{"formula": "Si(001)-(2×1) surface terminated with chlorine except at the reaction site", "case": "band of the symmetric Si-Cl stretch of Cl bonded to Si (mixed with the Si-Si stretch of SiH bonded to two Cl and Si; one mode per cell) at the reacting site after the step SiHCl3(g) → SiHCl2* + Cl* (at the two atoms of one dimer (bare Si and bare Si)), supercell cross-section 2.4 nm²", "xc": "PBEsol", "remark": "not checked against measurements; the product may have lower forms; rough, from few k-points", "sum of the two in-plane components of the infrared intensity per cell [km/mol]": 23}
{"formula": "α-cristobalite SiO2(101) with 4.9 single silanols per nm²", "case": "band of the bend of OH bonded to Si (mixed with the Si-O stretch of OH bonded to Si; motion of the slab's own bonds; the 2nd highest in wavenumber of 3 such; one mode per cell) at the reacting site before the step B-O-H* + HfCl4 → B-O-HfCl3* + HCl (earlier: BCl3 binds at O-H and loses Cl as HCl, then H2O replaces the grafted group's Cl with OH, releasing HCl (twice)), 1.6 nm² cell", "xc": "rev-vdW-DF2", "remark": "not checked against measurements", "infrared intensity I⊥ (per cell, field perpendicular to the surface plane) [km/mol]": 17}
{"formula": "hydroxyl-covered (0001) face of alpha-Al₂O₃ with 15.3 bridged OH groups/nm²", "case": "band of the O-C stretch of CH3 bonded to O (2 modes per cell) at the reacting site after the step O-H* + SiPh(OMe)3 → O-SiPh(OMe)2* + MeOH, supercell cross-section 1.4 nm²", "xc": "r²SCAN+rVV10", "remark": "not checked against measurements; the product may have lower forms", "infrared intensity I⊥ (per cell, field perpendicular to the surface plane) [km/mol]": 84}
{"formula": "O/Mo(110) (2×1), 0.5 ML in threefold hollow sites", "case": "band of the in-plane vibration of H bonded to three Mo (the lower in wavenumber of 2 such; one mode per cell) at the reacting site after the step N2H4 → NHNH2* + H* (N2H4 dissociates at a bond to H), supercell cross-section 1.1 nm²", "xc": "PBEsol", "remark": "not checked against measurements; the product may have lower forms", "infrared intensity I⊥ (per cell, field perpendicular to the surface plane) [km/mol]": 0.9}